Calculated properties

Q: What does PBEsol on HSE06 geometries give for the Si_Hf-Al_Hf complex in ordered Hf0.5Zr0.5O2 (Pc) (polar orthorhombic phase, Hf and Zr in alternate (001) planes, charge 0, spin 1/2, about C1 symmetry, nucleus: Zr with 7 O at 2.05 to 2.32 Å, 3.44 Å from the atom with the most spin) (remark: a lower, rearranged state exists; the isotropic part lacks core polarization)?
A: The ⁹¹Zr dipolar hyperfine term T (A∥ = a_iso + 2T) is -0.47 MHz.

Task: estimate the r2SCAN meta-GGA result for the Zr_Al-Cl_O complex in sapphire (aluminum(III) oxide) (most favourable atomic arrangement for each defect charge) (remark: the supercell may bias an open shell's anisotropy; not checked against measurements).
Answer: lowest principal value of the elastic dipole tensor for q = +1, E_F = E_VBM (positive = expansive) 28.2 eV, intermediate principal double-force moment of the defect (elastic dipole, positive = expansive), charge +1, Fermi level at the top of the valence band 37.0 eV and largest principal value of the elastic dipole tensor in charge state +1 with the Fermi level at the VBM (positive for lattice expansion) 43.0 eV